* amorphous SiO2 surface bearing 4.1 OH groups per nm², reaction O-H* + WF6 → O-WF5* + HF, A = 1.45 nm² per cell: HSE06-D3(BJ)//r2SCAN+rVV10 (remark: r2SCAN+rVV10 missed its lab check on barriers; one patch of a glass that a learned potential made; the slab has a lower form) reaction barrier from the adsorbed state 0.72 eV, transition-state level, with the zero of energy at the separated reactants 0.09 eV
* hydroxylated monoclinic HfO2(001), with 7.6 bridging OH per nm², etch step *Hf + *OH + HI(g) → *Hf-I + H2O(g) (HI turning OH into H2O), 1.06 nm² cell: rev-vdW-DF2//r2SCAN+rVV10 (remark: not checked against measurements; a barrierless path may exist) energy barrier from the adsorbed state 0.11 eV, relative energy of the transition state, with the separated reactants as zero -0.27 eV, energy barrier of the back reaction from the adsorbed products 0.53 eV, overall barrier height with desorption, max(Ej − Ei) for state j after state i 1.04 eV
* β-Si3N4(0001) surface with OH and NH densities of 6.0 and 6.0 nm⁻², respectively, reaction Mo(CO)6 → Mo(CO)5* + CO, A = 1.50 nm² per cell: r2SCAN+rVV10 (remark: this method missed its lab check on barriers; the slab has a lower form) reaction barrier from the adsorbed state 1.50 eV, transition-state level, with the zero of energy at the separated reactants 0.86 eV
* Si(100)-(2×1), with one F on each dimer atom, etch step (*Si)2(*SiF)SiF + HF(g) → (*Si)2SiF2 + *SiHF (HF breaking the Si-Si dimer bond), 1.18 nm² cell: r2SCAN+rVV10 (remark: this method missed its lab check on barriers) energy barrier from the adsorbed state 1.47 eV, relative energy of the transition state, with the separated reactants as zero 1.13 eV, reverse reaction barrier 2.82 eV, overall energy barrier (largest energy rise from any state to any later state) 1.47 eV
* Si0.5Ge0.5(100)-(2×1) with one F per dimer atom, etch step (*Si)GeF3 + HF(g) → *SiH + GeF4(g) (HF breaking the last Ge-Si back bond; once the site has reacted with 2 F2), initial Ge site coordination: 3 F at 1.70/1.74/1.75 Å + 1 Si at 2.38 Å, A_cell = 1.22 nm²: HSE06-D3(BJ)//r2SCAN+rVV10 (remark: r2SCAN+rVV10 missed its lab check on barriers; one random arrangement of the alloy) energy barrier from the adsorbed state 2.19 eV, relative energy of the transition state, with the separated reactants as zero 1.95 eV, energy barrier of the back reaction from the adsorbed products 2.35 eV, overall barrier height with desorption, max(Ej − Ei) for state j after state i 2.19 eV
* otherwise clean Ge(001)-2×1, reaction BH* → B* + H* (decomposition of an adsorbed fragment; the group's H moves to a surface Ge atom that is two bonds from its site) bridging the two atoms of one dimer (Ge and Ge), 2.56 nm² cell: r2SCAN+rVV10 (remark: this method missed its lab check on barriers) reaction barrier 1.90 eV, Ea,rev 1.55 eV
* a-Al2O3 surface, OH coverage 7.2 nm⁻², etch step *Al + *OH + HF(g) + HF(g) → *Al-F + HF(g) + H2O(g) (HF turning OH into H2O, with a second HF as the proton's relay), surface area of 1.11 nm² per cell: r2SCAN+rVV10 (remark: not checked against measurements; one patch of a glass that a learned potential made; other bonds change too; the surface is metastable, as it has a lower form) energy barrier from the adsorbed state 0.41 eV